First-principles data

the study of a defect (r2SCAN+rVV10, along one configuration coordinate) run on orthorhombic germanium monosulfide (space group Pnma, no. 62), Ag substitutional on Ge (Ag_Ge) finished: defect luminescence FWHM at 300 K = 0.28 eV, Huang–Rhys parameter S of the defect center = 14.8
HSE06 hybrid DFT run on monoclinic Mn3Ge5Br16 (space group C2/m, no. 12) finished: atomic volume = 32.9 Å3/atom
r2SCAN meta-GGA run on CaMg15Te8S8 (space group C2), (20-3) surface finished: surface energy σ = 0.48 J/m²
r2SCAN+rVV10 run on cubic VZn6 (space group Fm-3m, no. 225) finished: E_form = 0.00 eV atom⁻¹
r2SCAN+rVV10 run on monoclinic Ge2SbTe4 (space group C2/m, no. 12) finished: calculated band gap Eg = 0.00 eV
r2SCAN meta-GGA run on β-hafnium molybdate, (110)-oriented surface finished: surface energy σ = 0.56 J/m²
r2SCAN meta-GGA run on cubic Mn15Ni16Ru (space group Fm-3m, no. 225), (111)-oriented surface finished: surface energy σ = 2.24 J/m²
r2SCAN meta-GGA run on monoclinic Zr6Nb6C11 (space group C2/m, no. 12) finished: calculated band gap Eg = 0.00 eV